First-principles data

* orthorhombic tungsten(IV) oxide: rev-vdW-DF2 highest phonon frequency, without LO-TO splitting 800 cm-1, zero-point energy 0.074 eV/atom, vibrational entropy at 298 K per mole of formula units 50.1 J/(mol K)
* the aqueous cleavage of the Si-O bond of Si(NHSiH3)2(OH)-OSiH3 (a cluster model of silicon oxynitride) by acid hydrolysis with H3O⁺, 3 further explicit waters, etchant at 1 mol/L, associative path: PBE0-D3(BJ)/SMD//B3LYP-D4 (remark: this method missed its lab check; the change with temperature is unreliable) log10 of the Eyring rate per bond in s⁻¹ (80 °C, 1 mol/L of etchant) 1.2, log10 of the Eyring rate per bond in s⁻¹ (160 °C, 1 mol/L of etchant) 1.3
* wet-etch step in which liquid water breaks the Si-H bond of the silicon model cluster SiH(SiH3)2-H, direct reaction in pure water with 2 more waters included explicitly, no intermediate adduct: LC-ωPBE-D3(BJ)/SMD//B3LYP-D4 (remark: this method missed its lab check) Gibbs energy barrier at 25 °C (largest rise from the reactants or any minimum reached first) 148.6 kJ/mol, log10 of the Eyring rate per bond in s⁻¹ (25 °C, in pure water) -13.2
* additional N atom in a-Ru50Ta50, in one cell, at the highest saddle of the easiest endless path, with nearby atoms Ta 1.97, Ta 2.00, Ta 2.04, Ru 2.19 Å away: r2SCAN (remark: a learned potential made the glass) Bader charge of N -1.55 e, rough partial volume of N 9.9 Å³, largest displacement of a host atom (one of Ta) 0.38 Å
* gaseous AlH(NH3), name: amminehydridoaluminium: ωB97M-V//ωB97X-D3(BJ) ground-state spin multiplicity 1
* the gas-phase dissociative ionization e⁻ + SnCpMe3 → SnCpMe2⁺ + CH3 + 2 e⁻: PBE0-D3(BJ)//ωB97X-D3(BJ) (remark: not checked against measurements) thermochemical threshold energy at 0 K 8.66 eV
* SnBr4 on α-cristobalite SiO2(101) with 4.9 single silanols per nm², adsorbed without dissociation, 0.61/nm²: rev-vdW-DF2//r²SCAN+rVV10 (remark: the same calculation in r2SCAN+rVV10 missed its lab check) adsorption energy (negative if bound) -0.46 eV
* third transition state (TS3) in the mechanism by which HF breaks the Si–N bond of Si(NH2)3-NHBH2 (a cluster representing SiBN) in water, 3 further explicit waters, etchant at 1 mol/L, associative path; at this point: Si-N breaks and 2 H transfers: ωB97M-V/SMD//B3LYP-D4 Si-N Wiberg bond order (bond to the leaving group) 0.40, intrinsic atomic orbital charge on the central Si 1.78 e, intrinsic atomic orbital charge on the leaving N -0.87 e
* amorphous InGaZnO4 with a low mass density of 5.53 g cm⁻³, O atom (bonded to 1 In, 1 Ga and 2 Zn; 3.64 Å from the defect) at interstitial H (charge -1; as a hydroxyl; nearest metals Zn at 2.6 Å, In at 2.8 Å, Ga at 2.9 Å, Ga at 2.9 Å and In at 3.1 Å): HSE06 on r²SCAN geometries (remark: such values missed their lab check; a learned potential made the glass; it may ionize in a larger cell; metals trap two of the electrons, and in HSE06 such forms are almost never as stable as charge +1) quadrupole coupling C_Q of ¹⁷O -3.48 MHz
* gaseous Hf(NH2), name: amidohafnium: ωB97M-V without VV10//ωB97X-D3(BJ) dipole moment 0.51 D
* amorphous In-Ga-O (In:Ga = 2:1) containing one interstitial O2 molecule, mean over positions adjacent to cavities, electron chemical potential at the CBM, measured from O2 gas: r2SCAN (remark: a learned potential made the glass; not checked against measurements, and a related check on crystals missed; without dispersion) formation energy (charge 0) 1.15 eV, formation energy (charge -1) 0.53 eV, formation energy (charge -2) 0.23 eV
* SiH2Cl adsorbed on Mo/Si-terminated tetragonal MoSi2(110): optB88-vdW//rev-vdW-DF2 (remark: the same calculation in rev-vdW-DF2 missed its lab check) formation energy (against SiH4(g), HCl(g) and H2(g)) -1.94 eV
* pristine Ru(0001) surface, reaction MoCl4* → MoCl3* + Cl* (further dissociation; following MoCl5 → MoCl4* + Cl*; the grafted Mo is bonded to one Ru of the surface), cell cross-section 1.01 nm² parallel to the surface: r²SCAN+rVV10 zero-point correction to the activation barrier -0.02 eV
* otherwise clean Si(001)-2×1, reaction GeH3* → GeH2* + H* (decomposition of an adsorbed fragment; the group's H moves to a surface Si atom that is three or more bonds from its site, and its Ge atom bonds to a surface Si atom that is two bonds from its site) at the two atoms of one dimer (Ge-GeH3 and Ge-H), 2.36 nm² cell: RPBE//r²SCAN+rVV10 (remark: not checked against measurements; a bare dimer is flat rather than buckled in some state) reaction energy -0.47 eV, reaction energy (to the product, at the best site found) -0.87 eV
* gaseous RhOI2, name: diiodooxorhodium: ωB97M-V//ωB97X-D3(BJ) ground-state spin multiplicity 2
* 3C polytype of SiC (F-43m) in which aluminum substitutes for 1.56% of the silicon atoms (7.6×10²⁰ dopants per cm³), non-SOC calculation, ordered array of neutral impurities, host at its undoped r2SCAN lattice constants: LAK on r²SCAN geometries (remark: the same calculation in HSE06 missed its lab check) optical effective mass (undoped host with as many holes in rigid bands) 0.692 m_e, unscreened plasma energy (undoped host with as many holes in rigid bands) 1.23 eV
* gaseous In(SiF2CH3)(CH3)2: ωB97X-D3(BJ) dipole moment 2.42 D
* isolated Zr⁰–Nb⁰ atom pair, lowest electronic state found, relative to the separated-atom limit: scalar-relativistic MP2 (remark: not checked against measurements) interaction energy (0.3 Å apart) 10004.9 eV, interaction energy (0.5 Å apart) 2425.5 eV, interaction energy (0.6 Å apart) 1342.0 eV, interaction energy (0.7 Å apart) 805.0 eV, interaction energy (0.8 Å apart) 498.2 eV, interaction energy (0.9 Å apart) 307.4 eV
* the gas-phase dissociation BH⁻ → B⁻ + H: ωB97M-V//ωB97X-D3(BJ) (remark: not checked against measurements; more diffuse functions might bind the anion more) dissociation energy at 0 K 3.36 eV
* GaN with 8.33% cation-site Gd doping in the layered-hexagonal (h-BN-type) phase, layers held planar, lattice-matched in plane to wurtzite (0001), biaxially strained by -2%, one SQS supercell (Ga44Gd4N48): r²SCAN+rVV10 (remark: not checked against measurements) lattice constant a 3.170 Å, lattice constant c 5.650 Å
* wz-Al0.75Sc0.25N with a cation-site Gd concentration of 12.5%, stress-free, Al30Sc12Gd6N48 SQS supercell, one configuration, monodomain: PBEsol (remark: not checked against measurements) piezoelectric constant e33 2.62 C/m², piezoelectric constant e31 -0.76 C/m², piezoelectric constant e15 -0.30 C/m², piezoelectric constant e31,f of a clamped film -2.48 C/m²
* the reaction cyclo[CH2CH2CH2CH2CH2CH2CH2CH]* → cyclo[CH2CH2CH2CH2CH2CH2CHCH]* + H* on Ir(111): optB88-vdW//rev-vdW-DF2 (remark: the same calculation in rev-vdW-DF2 missed its lab check) activation barrier from the adsorbed reactant 0.47 eV
* hydrogenated a-SiCN containing 39 atom % H (Si36N22C28H54 supercell), one CO molecule, min.-energy site, 1 cell, d(center–nearest atom) = 2.79 Å in pristine glass, min. contact d(C···H) = 2.69 Å: rev-vdW-DF2 on r²SCAN+rVV10 geometries (remark: not checked against measurements; the glass is a bond-switching model; for the intact gas, which may also react with the glass) solution energy (from the free gas, negative if bound) -0.29 eV
* 1T-titanium(IV) telluride [P-3m1, trigonal], structure optimized with r2SCAN: r²SCAN+SOC (remark: without dispersion, so weakly bound layers or chains may lie too far apart; the lattice has imaginary phonons at 295 K in one or more functionals) product ρλ of resistivity and mean free path (constant mean free path, along a) 26.3 ×10⁻¹⁶ Ω m², product ρλ of resistivity and mean free path (constant mean free path, along c) 139 ×10⁻¹⁶ Ω m², product ρλ of resistivity and mean free path (constant mean free path, from the conductivity's mean over directions) 36.0 ×10⁻¹⁶ Ω m²